r2SCAN+U predicts that tetragonal Ba2FeInO6 (P4/mmm, tetragonal) has a mean Bader charge on barium atoms of 1.60 e, a mean Bader charge on iron atoms of 1.93 e, a mean Bader charge on indium atoms of 2.00 e and a mean Bader charge on oxygen atoms of -1.19 e.
r2SCAN predicts that tetragonal In5NiZr2 (P4_2/mnm, tetragonal) has a mean Bader charge on zirconium atoms of 1.19 e, a mean Bader charge on nickel atoms of -0.92 e and a mean Bader charge on indium atoms of -0.29 e.
r2SCAN predicts that monoclinic Bi2O5Ti (C2/c, monoclinic) has a mean Bader charge on bismuth atoms of 1.99 e, a mean Bader charge on titanium atoms of 2.22 e and a mean Bader charge on oxygen atoms of -1.24 e.
r2SCAN gives hexagonal Pt3Th7 (P6_3mc, hexagonal) a mean Bader charge on thorium atoms of 0.95 e and a mean Bader charge on platinum atoms of -2.22 e.
r2SCAN+rVV10 gives orthorhombic AgBr4Cu2Tl (I222, orthorhombic) a mean Bader charge on thallium atoms of 0.70 e, a mean Bader charge on silver atoms of 0.49 e, a mean Bader charge on copper atoms of 0.46 e and a mean Bader charge on bromine atoms of -0.53 e.
r2SCAN gives hexagonal AsBa2Cu2P (P-6m2, hexagonal) a mean Bader charge on barium atoms of 1.30 e, a mean Bader charge on copper atoms of -0.04 e, a mean Bader charge on arsenic atoms of -1.21 e and a mean Bader charge on phosphorus atoms of -1.31 e.
r2SCAN gives tetragonal Cu2Si4TaTi (P4mm, tetragonal) a mean Bader charge on titanium atoms of 1.29 e, a mean Bader charge on tantalum atoms of 1.08 e, a mean Bader charge on copper atoms of -0.23 e and a mean Bader charge on silicon atoms of -0.48 e.
r2SCAN predicts that hexagonal B4TaY (P6/mmm, hexagonal) has a mean Bader charge on yttrium atoms of 1.43 e, a mean Bader charge on tantalum atoms of 1.63 e and a mean Bader charge on boron atoms of -0.76 e.
r2SCAN gives monoclinic Ga2Ge2Sr3 (C2/m, monoclinic) a mean Bader charge on strontium atoms of 1.34 e, a mean Bader charge on gallium atoms of -0.70 e and a mean Bader charge on germanium atoms of -1.31 e.
r2SCAN predicts that rhombohedral Ba4O12Ru3Ta (R-3m, rhombohedral) has a mean Bader charge on barium atoms of 1.62 e, a mean Bader charge on ruthenium atoms of 1.64 e, a mean Bader charge on tantalum atoms of 2.94 e and a mean Bader charge on oxygen atoms of -1.20 e.
r2SCAN gives tetragonal Al2Rh2Y (P4/nmm, tetragonal) a mean Bader charge on yttrium atoms of 1.81 e, a mean Bader charge on rhodium atoms of -2.59 e and a mean Bader charge on aluminum atoms of 1.68 e.
r2SCAN+rVV10 predicts that triclinic C14H14Cl2HgN2O (P-1, triclinic) has a mean Bader charge on nitrogen atoms of -1.32 e, a mean Bader charge on hydrogen atoms of 0.08 e, a mean Bader charge on mercury atoms of 0.90 e, a mean Bader charge on carbon atoms of 0.22 e, a mean Bader charge on oxygen atoms of -1.17 e and a mean Bader charge on chlorine atoms of -0.59 e.
r2SCAN+rVV10 predicts that HgCd3S4 (Pmn21) has a mean Bader charge on mercury atoms of 0.60 e, a mean Bader charge on cadmium atoms of 0.94 e and a mean Bader charge on sulfur atoms of -0.85 e.
r2SCAN gives rhombohedral Cu6GaPd12 (R-3, rhombohedral) a mean Bader charge on palladium atoms of -0.19 e, a mean Bader charge on copper atoms of 0.25 e and a mean Bader charge on gallium atoms of 0.72 e.
r2SCAN+rVV10 gives monoclinic H2Te (P2_1/m, monoclinic) a mean Bader charge on hydrogen atoms of -0.01 e and a mean Bader charge on tellurium atoms of 0.02 e.
r2SCAN gives Y6Zn23P (Fm-3m) a mean Bader charge on yttrium atoms of 1.62 e, a mean Bader charge on zinc atoms of -0.34 e and a mean Bader charge on phosphorus atoms of -1.97 e.
r2SCAN gives Hf2Pd2InSb (I-42d) a mean Bader charge on hafnium atoms of 1.70 e, a mean Bader charge on palladium atoms of -1.47 e, a mean Bader charge on indium atoms of -0.10 e and a mean Bader charge on antimony atoms of -0.37 e.
r2SCAN predicts that rhombohedral NiPt2Sn4 (R-3m, rhombohedral) has a mean Bader charge on nickel atoms of -0.21 e, a mean Bader charge on platinum atoms of -1.21 e and a mean Bader charge on tin atoms of 0.66 e.
r2SCAN+rVV10 gives orthorhombic EuI3Tl (Cmcm, orthorhombic) a mean Bader charge on thallium atoms of 0.63 e, a mean Bader charge on europium atoms of 1.47 e and a mean Bader charge on iodine atoms of -0.70 e.
r2SCAN gives monoclinic Fr3HO8Se2 (Cm, monoclinic) a mean Bader charge on francium atoms of 0.92 e, a mean Bader charge on hydrogen atoms of 0.64 e, a mean Bader charge on selenium atoms of 2.92 e and a mean Bader charge on oxygen atoms of -1.16 e.
r2SCAN predicts that monoclinic Ga2Mg8Rh (C2/m, monoclinic) has a mean Bader charge on magnesium atoms of 1.42 e, a mean Bader charge on rhodium atoms of -5.03 e and a mean Bader charge on gallium atoms of -3.19 e.
r2SCAN gives Au2PdSn (P4/mmm) a mean Bader charge on gold atoms of -0.32 e, a mean Bader charge on palladium atoms of -0.17 e and a mean Bader charge on tin atoms of 0.82 e.
r2SCAN+rVV10 gives RbCuS (Pnma) a mean Bader charge on rubidium atoms of 0.81 e, a mean Bader charge on copper atoms of 0.25 e and a mean Bader charge on sulfur atoms of -1.07 e.
r2SCAN+rVV10 gives monoclinic C4H8N12O6 (P2_1/c, monoclinic) a mean Bader charge on carbon atoms of 1.41 e, a mean Bader charge on hydrogen atoms of 0.47 e, a mean Bader charge on oxygen atoms of -0.58 e and a mean Bader charge on nitrogen atoms of -0.49 e.
r2SCAN gives ErS (Fm-3m) a mean Bader charge on erbium atoms of 1.67 e and a mean Bader charge on sulfur atoms of -1.67 e.
r2SCAN+rVV10 predicts that C3H8O6P2Zn (P21/c) has a mean Bader charge on zinc atoms of 1.42 e, a mean Bader charge on hydrogen atoms of 0.21 e, a mean Bader charge on carbon atoms of -0.47 e, a mean Bader charge on phosphorus atoms of 3.66 e and a mean Bader charge on oxygen atoms of -1.50 e.
r2SCAN predicts that cubic O6ScSr2Ta (Fm-3m, cubic) has a mean Bader charge on strontium atoms of 1.64 e, a mean Bader charge on scandium atoms of 2.10 e, a mean Bader charge on tantalum atoms of 3.00 e and a mean Bader charge on oxygen atoms of -1.40 e.
r2SCAN+U predicts that triclinic Fe2Mn3O24P6Sb (P1, triclinic) has a mean Bader charge on manganese atoms of 1.98 e, a mean Bader charge on iron atoms of 1.57 e, a mean Bader charge on antimony atoms of 3.26 e, a mean Bader charge on phosphorus atoms of 3.90 e and a mean Bader charge on oxygen atoms of -1.49 e.
r2SCAN+rVV10 predicts that tetragonal CaCl6PbSr (P4_2nm, tetragonal) has a mean Bader charge on strontium atoms of 1.64 e, a mean Bader charge on calcium atoms of 1.61 e, a mean Bader charge on lead atoms of 1.37 e and a mean Bader charge on chlorine atoms of -0.77 e.
r2SCAN+rVV10 predicts that monoclinic BRb3S3 (P2_1/c, monoclinic) has a mean Bader charge on rubidium atoms of 0.81 e, a mean Bader charge on boron atoms of 1.69 e and a mean Bader charge on sulfur atoms of -1.37 e.
r2SCAN gives cubic Co6CuSc12 (Im-3, cubic) a mean Bader charge on cobalt atoms of -1.87 e and a mean Bader charge on copper atoms of -2.23 e.
r2SCAN predicts that Bi(SO4)F (C2/m) has a mean Bader charge on bismuth atoms of 2.27 e, a mean Bader charge on sulfur atoms of 4.09 e, a mean Bader charge on oxygen atoms of -1.40 e and a mean Bader charge on fluorine atoms of -0.74 e.